{"formula": "BaSeS3(100)", "sg": "P2_1/m, no. 11", "case": "16.3 Å thick film", "xc": "PBEsol", "mean NN distance [angstrom]": 2.398, "geometric slab thickness excluding atomic radii [angstrom]": 14.67, "minimum nearest-neighbour distance [angstrom]": 2.174}
{"formula": "B20 CoSi(001)", "sg": "P2_13, no. 198", "case": "4.4 Å thick film", "xc": "PBE", "mean NN distance [angstrom]": 2.293, "geometric slab thickness excluding atomic radii [angstrom]": 2.851, "minimum nearest-neighbour distance [angstrom]": 2.280}
{"formula": "ordered ZnSe0.5S0.5(11-20)", "sg": "P3m1, no. 156", "case": "5.8 Å thick film", "xc": "r2SCAN", "mean NN distance [angstrom]": 2.320, "geometric slab thickness excluding atomic radii [angstrom]": 4.319, "minimum nearest-neighbour distance [angstrom]": 2.242}
{"formula": "SnGeSSe", "sg": "Pmc2_1, no. 26", "case": "nanosheet, 1-layer-thick film", "xc": "rev-vdW-DF2", "mean NN distance [angstrom]": 2.556, "vertical distance between the top and bottom atoms [angstrom]": 2.783, "a-axis lattice constant [angstrom]": 3.938, "length of lattice vector b [angstrom]": 4.475}
{"formula": "MnP-type PdSi", "sg": "Pnma", "case": "(100) surface, 13.9 Å film", "xc": "PBEsol", "mean NN distance [angstrom]": 2.413, "geometric slab thickness excluding atomic radii [angstrom]": 12.84, "minimum nearest-neighbour distance [angstrom]": 2.363}
{"formula": "wurtzite MgTe(10-10)", "case": "4.0 Å thick film", "xc": "PBEsol", "mean NN distance [angstrom]": 2.720, "geometric slab thickness excluding atomic radii [angstrom]": 1.998, "minimum nearest-neighbour distance [angstrom]": 2.720}
{"formula": "SrGe2", "case": "(11-20)-oriented film, ≈8 Å thick, Sr → Na substitution at the outermost Sr sites", "xc": "PBE", "mean NN distance [angstrom]": 2.826, "vertical distance between the top and bottom atoms [angstrom]": 6.780, "separation between a replacement atom and the closest atom in the rest of the thin film [angstrom]": 3.501}
{"formula": "KMo2AgC2(11-20)", "sg": "P-6m2, no. 187", "case": "6.2 Å thick film", "xc": "PBEsol", "mean NN distance [angstrom]": 2.243, "geometric slab thickness excluding atomic radii [angstrom]": 6.345, "minimum nearest-neighbour distance [angstrom]": 1.880}
{"formula": "CoB", "sg": "Pnma", "case": "(001) surface, 7.8 Å film", "xc": "PBEsol", "mean NN distance [angstrom]": 1.908, "geometric slab thickness excluding atomic radii [angstrom]": 6.580, "minimum nearest-neighbour distance [angstrom]": 1.735}
{"formula": "AgAuCd2Sb2(11-20)", "sg": "R3m, no. 160", "case": "7.1 Å thick film", "xc": "PBE", "mean NN distance [angstrom]": 2.806, "geometric slab thickness excluding atomic radii [angstrom]": 5.223, "minimum nearest-neighbour distance [angstrom]": 2.718}
{"formula": "GaN", "case": "(110)-oriented film, ≈8 Å thick, Ga → Al substitution at the outermost Ga sites", "xc": "PBE", "mean NN distance [angstrom]": 1.888, "vertical distance between the top and bottom atoms [angstrom]": 6.331, "separation between a replacement atom and the closest atom in the rest of the thin film [angstrom]": 1.809}
{"formula": "NiSi2", "sg": "Fm-3m", "case": "(111) surface, 6.2 Å film", "xc": "PBEsol", "mean NN distance [angstrom]": 2.305, "geometric slab thickness excluding atomic radii [angstrom]": 4.389, "minimum nearest-neighbour distance [angstrom]": 2.304}
{"formula": "TaW(010)", "sg": "Cmmm, no. 65", "case": "18.5 Å thick film", "xc": "PBE", "mean NN distance [angstrom]": 2.768, "geometric slab thickness excluding atomic radii [angstrom]": 16.21, "minimum nearest-neighbour distance [angstrom]": 2.706}
{"formula": "C40 VSi2(0001)", "case": "6.3 Å thick film", "xc": "PBEsol", "mean NN distance [angstrom]": 2.481, "geometric slab thickness excluding atomic radii [angstrom]": 4.338, "minimum nearest-neighbour distance [angstrom]": 2.433}
{"formula": "BaPtSi", "case": "(001)-oriented film, film thickness ~10 Å, plane indexed on the ordered lattice, Ga replacing the outermost Pt atoms", "xc": "PBEsol", "mean NN distance [angstrom]": 2.631, "vertical distance between the top and bottom atoms [angstrom]": 8.689, "separation between a replacement atom and the closest atom in the rest of the thin film [angstrom]": 2.360}
{"formula": "ordered W0.5Mo0.5Si2(110)", "sg": "Cmme, no. 67", "case": "7.9 Å thick film", "xc": "PBE", "mean NN distance [angstrom]": 2.475, "geometric slab thickness excluding atomic radii [angstrom]": 7.394, "minimum nearest-neighbour distance [angstrom]": 2.358}
{"formula": "ZrSe3", "sg": "P2_1/m, no. 11", "case": "nanosheet, 2 monolayers", "xc": "PBE+D3(BJ)", "mean NN distance [angstrom]": 2.563, "vertical distance between the top and bottom atoms [angstrom]": 15.48, "average interlayer spacing [angstrom]": 9.267}
{"formula": "Cu3BrI2", "sg": "Imm2", "case": "(100) surface, 4.2 Å film", "xc": "PBE", "mean NN distance [angstrom]": 2.451, "geometric slab thickness excluding atomic radii [angstrom]": 2.671, "minimum nearest-neighbour distance [angstrom]": 2.395}
{"formula": "AlB2-type ScB2(11-20)", "case": "10.9 Å thick film", "xc": "PBEsol", "mean NN distance [angstrom]": 1.978, "geometric slab thickness excluding atomic radii [angstrom]": 9.540, "minimum nearest-neighbour distance [angstrom]": 1.626}
{"formula": "MgTaNbO6(001)", "sg": "P-42_1m, no. 113", "case": "9.2 Å thick film", "xc": "PBEsol", "mean NN distance [angstrom]": 1.877, "geometric slab thickness excluding atomic radii [angstrom]": 8.427, "minimum nearest-neighbour distance [angstrom]": 1.845}
{"formula": "Sc3In2N5", "sg": "Immm", "case": "(010) surface, 9.2 Å film", "xc": "PBE", "mean NN distance [angstrom]": 2.241, "geometric slab thickness excluding atomic radii [angstrom]": 6.990, "minimum nearest-neighbour distance [angstrom]": 2.167}
{"formula": "SnGeSb2Te5", "sg": "Cm", "case": "(010) surface, 9.3 Å film", "xc": "r2SCAN", "mean NN distance [angstrom]": 2.850, "geometric slab thickness excluding atomic radii [angstrom]": 6.732, "minimum nearest-neighbour distance [angstrom]": 2.664}
{"formula": "ordered Sc0.5In0.5N(100)", "sg": "C2/m, no. 12", "case": "9.7 Å thick film", "xc": "PBEsol", "mean NN distance [angstrom]": 2.177, "geometric slab thickness excluding atomic radii [angstrom]": 8.053, "minimum nearest-neighbour distance [angstrom]": 2.070}
{"formula": "fluorite-type PtAl2(111)", "case": "10.2 Å thick film", "xc": "PBEsol", "mean NN distance [angstrom]": 2.515, "geometric slab thickness excluding atomic radii [angstrom]": 7.999, "minimum nearest-neighbour distance [angstrom]": 2.492}
{"formula": "HgCd2ZnO4(11-20)", "sg": "P3m1, no. 156", "case": "3.5 Å thick film", "xc": "PBEsol", "mean NN distance [angstrom]": 2.013, "geometric slab thickness excluding atomic radii [angstrom]": 1.879, "minimum nearest-neighbour distance [angstrom]": 1.859}
{"formula": "TiWNi4(100)", "sg": "C2/m, no. 12", "case": "3.9 Å thick film", "xc": "PBEsol", "mean NN distance [angstrom]": 2.545, "geometric slab thickness excluding atomic radii [angstrom]": 2.646, "minimum nearest-neighbour distance [angstrom]": 2.541}
{"formula": "InGaAsSb", "sg": "R3m", "case": "(11-20) surface, 6.6 Å film", "xc": "PBE", "mean NN distance [angstrom]": 2.610, "geometric slab thickness excluding atomic radii [angstrom]": 5.248, "minimum nearest-neighbour distance [angstrom]": 2.509}
{"formula": "NaYF4", "sg": "R-3m", "case": "(11-20) surface, 7.9 Å film", "xc": "PBE", "mean NN distance [angstrom]": 2.209, "minimum nearest-neighbour distance [angstrom]": 2.133}
{"formula": "O3-KCrS2(11-20)", "case": "3.6 Å thick film", "xc": "r2SCAN", "mean NN distance [angstrom]": 2.516, "geometric slab thickness excluding atomic radii [angstrom]": 2.655, "minimum nearest-neighbour distance [angstrom]": 2.287}
{"formula": "FeAl", "case": "(110)-oriented film, ≈8 Å thick, Al → Co substitution at the outermost Al sites", "xc": "PBEsol", "mean NN distance [angstrom]": 2.395, "vertical distance between the top and bottom atoms [angstrom]": 6.138, "separation between a replacement atom and the closest atom in the rest of the thin film [angstrom]": 2.323}
{"formula": "1T-TaS2", "sg": "P-3m1, no. 164", "case": "nanosheet, 2 monolayers", "xc": "PBE+D3(BJ)", "mean NN distance [angstrom]": 2.467, "vertical distance between the top and bottom atoms [angstrom]": 8.899, "average interlayer spacing [angstrom]": 5.808}
{"formula": "Heusler TiRu2Al(110)", "case": "8.5 Å thick film", "xc": "PBEsol", "mean NN distance [angstrom]": 2.534, "geometric slab thickness excluding atomic radii [angstrom]": 6.452, "minimum nearest-neighbour distance [angstrom]": 2.515}